* F6PdZn2 [P-31m, trigonal]: DFT (r2SCAN) mean onsite force constant of the zinc atoms 181 N/m, mean onsite force constant of the palladium atoms 201 N/m, mean onsite force constant of the fluorine atoms 107 N/m
* C2H8B2F6LiNO [Cmcm]: r2SCAN+rVV10 mean onsite force constant of the lithium atoms 60 N/m, mean onsite force constant of the boron atoms 587 N/m, mean onsite force constant of the carbon atoms 855 N/m, mean onsite force constant of the oxygen atoms 600 N/m, mean onsite force constant of the nitrogen atoms 694 N/m, mean onsite force constant of the hydrogen atoms 248 N/m
* LaO7TaY2 [Cmcm, orthorhombic]: DFT (r2SCAN) mean onsite force constant of the lanthanum atoms 193 N/m, mean onsite force constant of the yttrium atoms 221 N/m, mean onsite force constant of the tantalum atoms 459 N/m, mean onsite force constant of the oxygen atoms 186 N/m
* Ruddlesden-Popper Mn2O7Sr3: r2SCAN+U mean onsite force constant of the strontium atoms 134 N/m, mean onsite force constant of the manganese atoms 366 N/m, mean onsite force constant of the oxygen atoms 169 N/m
* O5SrTi2 [C2, monoclinic]: DFT (r2SCAN) mean onsite force constant of the strontium atoms 91 N/m, mean onsite force constant of the titanium atoms 398 N/m, mean onsite force constant of the oxygen atoms 208 N/m
* Al2Br8Ti [Pnnm, orthorhombic]: r2SCAN+U+rVV10 mean onsite force constant of the aluminum atoms 207 N/m, mean onsite force constant of the titanium atoms 106 N/m, mean onsite force constant of the bromine atoms 84 N/m
* ZnH4C4O4 [C2/c]: DFT (r2SCAN) mean onsite force constant of the zinc atoms 189 N/m, mean onsite force constant of the hydrogen atoms 225 N/m, mean onsite force constant of the carbon atoms 848 N/m, mean onsite force constant of the oxygen atoms 431 N/m
* O2Te [C2/c, monoclinic]: r2SCAN+rVV10 mean onsite force constant of the tellurium atoms 399 N/m, mean onsite force constant of the oxygen atoms 218 N/m
* TaCr2 [Fd-3m]: DFT (r2SCAN) mean onsite force constant of the tantalum atoms 201 N/m, mean onsite force constant of the chromium atoms 203 N/m
* triclinic O3W: DFT (r2SCAN) mean onsite force constant of the tungsten atoms 747 N/m, mean onsite force constant of the oxygen atoms 282 N/m
* filled skutterudite EuFe4P12: DFT (r2SCAN) mean onsite force constant of the europium atoms 112 N/m, mean onsite force constant of the iron atoms 302 N/m, mean onsite force constant of the phosphorus atoms 200 N/m
* GaO8V3Zn2 [R-3, rhombohedral]: r2SCAN+U mean onsite force constant of the zinc atoms 163 N/m, mean onsite force constant of the gallium atoms 271 N/m, mean onsite force constant of the vanadium atoms 323 N/m, mean onsite force constant of the oxygen atoms 224 N/m
* Co(C10H8N2)(C2O4) [C2, monoclinic]: r2SCAN+rVV10 mean onsite force constant of the nitrogen atoms 631 N/m, mean onsite force constant of the hydrogen atoms 231 N/m, mean onsite force constant of the cobalt atoms 205 N/m, mean onsite force constant of the carbon atoms 809 N/m, mean onsite force constant of the oxygen atoms 423 N/m
* GeMg2Se4 [I-42m, tetragonal]: r2SCAN+rVV10 mean onsite force constant of the magnesium atoms 96 N/m, mean onsite force constant of the germanium atoms 227 N/m, mean onsite force constant of the selenium atoms 122 N/m
* RbZn4As3 [P4/mmm]: DFT (r2SCAN) mean onsite force constant of the rubidium atoms 21 N/m, mean onsite force constant of the zinc atoms 70 N/m, mean onsite force constant of the arsenic atoms 107 N/m
* MnSe2Zn [P3m1, trigonal]: DFT (r2SCAN) mean onsite force constant of the zinc atoms 89 N/m, mean onsite force constant of the manganese atoms 107 N/m, mean onsite force constant of the selenium atoms 126 N/m
* S3Sn2 [P21/m, monoclinic]: r2SCAN+rVV10 mean onsite force constant of the tin atoms 116 N/m, mean onsite force constant of the sulfur atoms 102 N/m
* AgNi2O6Te [P1, triclinic]: r2SCAN+U mean onsite force constant of the silver atoms 158 N/m, mean onsite force constant of the nickel atoms 183 N/m, mean onsite force constant of the tellurium atoms 620 N/m, mean onsite force constant of the oxygen atoms 203 N/m
* CZn3Zr3 [Fd-3m, cubic]: DFT (r2SCAN) mean onsite force constant of the zirconium atoms 164 N/m, mean onsite force constant of the zinc atoms 93 N/m, mean onsite force constant of the carbon atoms 184 N/m
* Ni3Sn4 [C2/m, monoclinic]: DFT (r2SCAN) mean onsite force constant of the nickel atoms 107 N/m, mean onsite force constant of the tin atoms 119 N/m
* Ta8W [I4/mmm, tetragonal]: DFT (r2SCAN) mean onsite force constant of the tantalum atoms 173 N/m, mean onsite force constant of the tungsten atoms 206 N/m
* NiAs-type CuSn: DFT (r2SCAN) mean onsite force constant of the copper atoms 93 N/m, mean onsite force constant of the tin atoms 91 N/m
* Cl6Cs2Pa [Fm-3m, cubic]: r2SCAN+rVV10 mean onsite force constant of the cesium atoms 21 N/m, mean onsite force constant of the protactinium atoms 267 N/m, mean onsite force constant of the chlorine atoms 61 N/m
* AlO3Si [P-31m, trigonal]: DFT (r2SCAN) mean onsite force constant of the aluminum atoms 348 N/m, mean onsite force constant of the silicon atoms 580 N/m, mean onsite force constant of the oxygen atoms 324 N/m
* Ba5O21Y8Zn4 [I4/m, tetragonal]: DFT (r2SCAN) mean onsite force constant of the barium atoms 100 N/m, mean onsite force constant of the yttrium atoms 243 N/m, mean onsite force constant of the zinc atoms 172 N/m, mean onsite force constant of the oxygen atoms 141 N/m
* Ge2O3 [R-3, rhombohedral]: r2SCAN+rVV10 mean onsite force constant of the germanium atoms 321 N/m, mean onsite force constant of the oxygen atoms 246 N/m
* MnO4Rb2 [Pnma, orthorhombic]: r2SCAN+U mean onsite force constant of the rubidium atoms 37 N/m, mean onsite force constant of the manganese atoms 883 N/m, mean onsite force constant of the oxygen atoms 236 N/m
* La2AlVO6 [P21/c]: r2SCAN+U mean onsite force constant of the lanthanum atoms 180 N/m, mean onsite force constant of the aluminum atoms 300 N/m, mean onsite force constant of the vanadium atoms 354 N/m, mean onsite force constant of the oxygen atoms 190 N/m
* gallosilicate bromide sodalite (BrGa3Na4O12Si3): DFT (r2SCAN) mean onsite force constant of the sodium atoms 54 N/m, mean onsite force constant of the gallium atoms 412 N/m, mean onsite force constant of the silicon atoms 747 N/m, mean onsite force constant of the oxygen atoms 326 N/m, mean onsite force constant of the bromine atoms 37 N/m
* GdO5Ti2 [Pbam, orthorhombic]: r2SCAN+U mean onsite force constant of the gadolinium atoms 168 N/m, mean onsite force constant of the titanium atoms 371 N/m, mean onsite force constant of the oxygen atoms 197 N/m
* GaLaTe2 [P21/m, monoclinic]: r2SCAN+rVV10 mean onsite force constant of the lanthanum atoms 97 N/m, mean onsite force constant of the gallium atoms 54 N/m, mean onsite force constant of the tellurium atoms 79 N/m
* As2Au3Na2Rb [R-3m, rhombohedral]: r2SCAN+rVV10 mean onsite force constant of the rubidium atoms 34 N/m, mean onsite force constant of the sodium atoms 20 N/m, mean onsite force constant of the gold atoms 104 N/m, mean onsite force constant of the arsenic atoms 118 N/m